Calculated properties

[r2SCAN+rVV10] Si(100)(2×1) with 0.5 ML OH and 0.5 ML H paired on each dimer, with OH confined to one side of the row, Cl atom (bonded to Sn; Cl-Sn 2.34 Å) of intact adsorbed SnCl4, adsorption density 0.85 nm⁻² (remark: the surface is metastable, as it has a lower form; at best metastable, as a reacted form is lower): z − z(top heavy atom of the adsorbate-free surface) = 3.8 Å
[G₀W₀@r2SCAN + r2SCAN relaxation energies] zeta-Nb2O5, point defect B_O, Wyckoff position 8f, coordinated by 2 Nb at 1.94 Å on average (remark: a lower state may be missing; an unsure finite-size correction; the host's gap is unsure; the carriers probably lie mostly on the host's atoms; not converged with the cell's size; not checked against measurements): trap level E_t − E_v (+5/+4) = 3.22 eV
[RPBE//rev-vdW-DF2] BH2 adsorbed on Ru(0001) precovered with 1.3 hfac per nm², 1.59 nm² cell, hfac: hexafluoroacetylacetonate (remark: the same calculation in rev-vdW-DF2 missed its lab check on clean surfaces): formation energy relative to BH3(g) and H2(g) = -1.78 eV
[transition-state theory on rev-vdW-DF2//r2SCAN+rVV10] bare siloxane-reconstructed α-quartz SiO2(0001), etch step (*O)2SiF2 + HF(g) + H2O(g) → (*O)SiF3 + *OH + H2O(g) (HF breaking the Si-O back bond, with H2O as the proton's relay; once the site has reacted with 2 HF), in-plane cell area of 1.44 nm² (remark: r2SCAN+rVV10 missed its lab check on barriers; the products lie above the transition state): decadic logarithm of the barrier-crossing rate constant in s⁻¹ from the adsorbed state at 25 °C = 5.4, decadic logarithm of the barrier-crossing rate constant in s⁻¹ from the adsorbed state at 250 °C = 7.3, decadic logarithm of the barrier-crossing rate constant in s⁻¹ from the adsorbed state at 600 °C = 8.3
[PBE0-D3(BJ)/SMD//B3LYP-D4] the aqueous cleavage of the Si-C bond of SiF3-C(SiH3)3 (a cluster model of SiC or SiCO) by F⁻, 3 further explicit waters, etchant at 1 mol/L, associative path (remark: this method missed its lab check): free energy of the product complex with respect to the isolated reactants at 25 °C = -89.3 kJ mol⁻¹
[HSE06 ΔSCF] Si3N4 on the polar planes of GaN, N atom (bonded to 4 Si at 1.85 to 2.07 Å; 3.2 Å from the defect's centre; 5.5 Å into the amorphous Si3N4 from the interface at the N face (000-1) of GaN) at an N vacancy (charge +3; 3.7 Å into the amorphous Si3N4 from the interface at the Ga face (0001) of GaN) in a stack (remark: atoms' shifts narrowly missed their lab check; one small model of the interface; includes a wider rearrangement of the stack; a bond of the stack has broken; a lower structure may be missing): change in the same atom's N 1s binding energy on introducing the defect = 2.27 eV
[PBE0-D3(BJ) on r2SCAN+rVV10 geometries] amorphous GeSe2, reaction Ge-Se + H2O → Ge-OH + H-Se of one molecule with one Ge-Se bond, at one 2.41 Å bond picked for a low transition state, with the attacked Ge bonded to 4 Se, and the leaving Se to 2 Ge at an angle of 108° to the bond (remark: not checked against measurements; a learned potential made the glass): energy of the unreacted molecule adjacent to the bond vs. the isolated molecule and guest-free glass = -0.40 eV
[DFT (PBEsol)] lone W adatom at a square-microfaceted A step on Cu(111) (remark: the same calculation in r2SCAN+rVV10 missed its lab check on barriers; the adatom is metastable, as it's lower once it enters or rearranges the surface): terrace migration energy for hopping, upper terrace = 0.084 eV, edge-diffusion activation barrier at the lower step edge (hop mechanism) = 0.445 eV, step-descent barrier by hopping, from the upper step edge = 0.987 eV, ES barrier for descent by hopping, E_saddle(step) − E_saddle(terrace) = 0.861 eV, E_a for step descent by exchange (initial state at the upper step edge) = 0.013 eV, E_ES (exchange), descent saddle relative to terrace saddle = -0.113 eV
[r2SCAN+rVV10] GeH4 on the OH/H-terminated Si0.5Ge0.5(100) surface (OH on each dimer's Si, H on its Ge, on alternate sides of the row), associative (non-dissociative) adsorption at 0.82 nm⁻² (remark: one random arrangement of the alloy): net Bader charge of the adsorbate = 0.01 e, vacuum level shift ΔE_vac due to adsorption = 0.03 eV
[r2SCAN on r2SCAN+rVV10 geometries] β-Si3N4 (0001) with surface densities of 6.0 nm⁻² for NH2 and 6.0 nm⁻² for NH, C atom (in a molecule with no bond to the surface; bonded to 3 H and C; one of 8 alike) of intact adsorbed Hf(NEt2)4, adsorption density 0.67 nm⁻²: ground-state Bader charge of C = 0.03 e, q_Bader(C) with the core hole (hole charge included) = -1.09 e, Bader electrons gained by the adsorbate upon core-hole creation (overestimates the charge transfer) = 0.05, peak-to-peak variation of the initial-state carbon 1s shift among like atoms = 0.22 eV
[r2SCAN+rVV10] (100) LiF, ligand transfer F* + AlCl2(CH3) → Cl* + AlFCl(CH3), which hands Cl to a top Li atom (originally bonded to 5 F), cell area 1.18 nm²: change in zero-point energy from the adsorbed state to the transition state = 0.02 eV, zero-point energy correction to the transition-state energy, relative to the separated reactants = 0.03 eV, ΔZPE of adsorption before reaction = 0.01 eV, zero-point vibrational energy correction to the overall reaction energy, separated reactants to separated products = 0.00 eV
[PBEsol (partly with r2SCAN force constants) + T-matrix and Boltzmann transport] C (space group #227), point defect Ar_i, charge state 0, 1×10²⁰ defects per cm³ (remark: the same calculation in r2SCAN missed its lab check; from a small supercell, whose images affect the defect strongly): lattice thermal conductivity κ_L at 200 K = 1150 W/m·K, lattice thermal conductivity κ_L at 400 K = 474 W/m·K, lattice thermal conductivity κ_L at 600 K = 388 W/m·K
[LAK ΔSCF on r2SCAN geometries] amorphous Ga-Zn-O with Ga:Zn = 2:1, O atom (neighbours Ga at 1.85 Å (which has 4 O), Ga at 1.87 Å (5 O), Zn at 1.98 Å (4 O); 3.85 Å from the defect) at interstitial H (charge -1; as H on metal; nearest metals Ga at 1.6 Å, Ga at 2.0 Å, Ga at 2.5 Å, Ga at 3.1 Å and Zn at 3.4 Å) (remark: not checked against measurements; a learned potential made the glass; usually not the lowest form at this charge; without the cell's charged background, about 0.2 eV higher per unit of positive charge): ΔE_B(O 1s) with respect to the pristine-film O average = -0.36 eV
[r2SCAN-D4//ωB97X-D3(BJ)] gas-phase abstraction SiH(N(CH3)2)3 + O → Si(N(CH3)2)3 + OH: ΔH of reaction at 298 K = -62.1 kJ mol⁻¹
[LAK on r2SCAN geometries] Ga2O3 with an amorphous structure, Ga atom (bonded to 5 O; to 4 O without the defect; 2.87 Å from the defect) at an O vacancy holding two H (charge +2; as one H on metal and a hydroxyl; the missing O was bonded to 3 Ga; nearest metals Ga at 1.8 Å, Ga at 1.8 Å, Ga at 2.3 Å, Ga at 2.9 Å and Ga at 3.3 Å) (remark: such values missed their lab check; a learned potential made the glass): C_Q(⁷¹Ga) = 10.1 MHz
[harmonic transition-state theory on optB88-vdW//rev-vdW-DF2] Rh(CH2CHCH2)(CO)2(a) → Rh(CO)2(a) + CH2CHCH2(a) on oxygen-precovered rhodium (211) at 7.5 O nm⁻², A = 1.07 nm² (remark: the same calculation in rev-vdW-DF2 missed its lab check on clean surfaces' barriers; the layer rearranges into a higher form than its reference, and a lower one may exist; may be too fast, as any rise to the separated fragments isn't counted): log₁₀ of the forward rate constant k_f (s⁻¹) at 200 °C = 12.0, log₁₀ of the forward rate constant k_f (s⁻¹) at 300 °C = 12.3, log₁₀ of the forward rate constant k_f (s⁻¹) at 400 °C = 12.5, decadic logarithm of the reactive sticking coefficient at 300 °C in the absence of blocking by the layer = 0.0